Calculated properties

We ran r²SCAN on GaAl2Sb3 (C2221) and found that its D$_{calc}$ is 4.613 g/cm3, its mean nearest-neighbour distance is 2.667 Å, its cell parameter a is 6.168 Å, its b lattice parameter is 18.50 Å, its unit-cell edge length c is 6.170 Å and its mean distance d$_{avg}$ of the 4 nearest atoms from the Sb site is 2.671 Å.
We ran r²SCAN on HfW$_{3}$ (P4/mmm) and found that its D$_{calc}$ is 18.00 g/cm3, its mean nearest-neighbour distance is 2.797 Å, its cell parameter a is 4.577 Å, its unit-cell edge length c is 3.215 Å and its mean distance d$_{avg}$ of the 8 nearest atoms from the W site is 2.797 Å.
We ran r²SCAN on TlGa$_{2}$AlAs$_{4}$ (I-42m) and found that its D$_{calc}$ is 5.682 g/cm3, its mean nearest-neighbour distance is 2.485 Å, its cell parameter a is 5.803 Å, its unit-cell edge length c is 11.64 Å and its mean distance d$_{avg}$ of the 4 nearest atoms from the Tl site is 2.671 Å.
We ran r²SCAN on MoPdNi4 (F-43m) and found that its D$_{calc}$ is 10.24 g/cm3, its mean nearest-neighbour distance is 2.453 Å, its cell parameter a is 6.569 Å and its mean distance d$_{avg}$ of the 16 nearest atoms from the Mo site is 2.753 Å.